With HSE06 hybrid DFT, we obtain for Ag$_3$Hg$_2$In$_3$Te$_8$ (#81) a calculated energy band gap of 0.65 eV.

With r2SCAN meta-GGA, we obtain for Ni$_4$CuZn$_3$ (#139) a bulk modulus of 177 GPa.

Calculations on Sm3BiO6 (R-3) with HSE06 hybrid DFT (remark: 4f levels left out) yield a calculated minimum direct energy gap of 3.85 eV.

Calculations on HoCu2Ge2 (I4/mmm) with r2SCAN meta-GGA yield a ΔE$_f$ of -0.54 eV atom⁻¹.

Calculations on ScSbS3 (Pnma) with r2SCAN meta-GGA yield a r2SCAN-calculated ε$_{inf}$ of 8.08.

Calculations on Zr$_6$ON$_5$ (#12) with r2SCAN meta-GGA yield an elongation of the equilibrium crystal shape of 1, a flatness of the Wulff construction of 1.01, an average surface energy γ$_{avg}$ of the Wulff particle of 1.571 J m-2, an E$_f$ of a 5 nm nanoparticle of -1.888 eV atom⁻¹ and an equilibrium morphology sphericity of 0.84.

With r²SCAN+rVV10, we obtain for MgCd$_2$Te$_3$ (#9) a bulk modulus of 41 GPa.

With r2SCAN meta-GGA, we obtain for Ta$_3$SiC (#63) a bulk modulus of 256 GPa.

Calculations on Ba3ZnSb2O9 (P63/mmc) with HSE06 hybrid DFT yield a calculated minimum direct energy gap of 4.13 eV and a calculated band-gap energy (incl. SOC) of 4.13 eV.

Calculations on Ba2GeAs2 (P21/c) with r²SCAN+rVV10 yield an elongation of the equilibrium crystal shape of 1.02, a flatness of the Wulff construction of 1.083, a fractional area of the dominant set of symmetry-equivalent faces on the Wulff polyhedron of 21 %, an average surface energy γ$_{avg}$ of the Wulff particle of 0.65 J m-2, an E$_f$ of a 5 nm nanoparticle of -0.951 eV atom⁻¹ and an equilibrium morphology sphericity of 0.94.

Calculations on the (010) surface of MnFe$_6$Co$_5$ (#65) with r2SCAN meta-GGA yield a surface energy of 2.65 J m-2.

Calculations on PaZrCo (Fddd) with r2SCAN meta-GGA yield a density ρ of 11.12 g cm⁻³, an energy relative to the most stable decomposition products of 47 meV/atom, a cohesive energy of 5.78 eV atom⁻¹ and a density of states at the Fermi level of 1.24 per eV per atom.